First-principles data

1. NbMo2Al in Ama2, Ti substituting for Nb, 12.5% Ti: DFT-PBEsol electronic density of states near the Fermi level (within about 0.4 eV) 0.673 states/eV per atom
2. orthorhombic CSi7 in Amm2: DFT-PBE unit-cell edge length a 3.663 Å, unit-cell parameter b 7.397 Å, lattice parameter c 10.43 Å
3. (11-20)-oriented rhombohedral GaInN2 surface in R3m, 5.1 Å film: PET-OMat-S+D3(BJ) (machine-learned potential) specific surface energy 1.69 J/m2
4. Y2AlInN4 in Pmm2: PET-OMAD-S (machine-learned potential) (remark: doubtful: the cell and its end members may not have kept one structure) mixing enthalpy with respect to Pmmm Y3InN4 and Pmmm Al3InN4 93.39 meV per atom